First-principles data

We ran r2SCAN+rVV10 on one CH4 molecule in hydrogenated a-SiC containing 42 atom % H (Si40C44H60 supercell) (at one cell's bottleneck, in a ring of 9 Si and 9 C atoms, centred 1.29 Å from the nearest atom of the undisturbed glass, closest contact H to H 1.69 Å, at the transition state) (remark: the glass is a bond-switching model) and found that its atoms-in-molecules (AIM) net molecular charge is -0.02 e, its maximum intramolecular bond length d_max is 1.090 Å, its largest single-atom displacement of the glass network is 1.49 Å and its glass deformation energy E_def is 1.27 eV.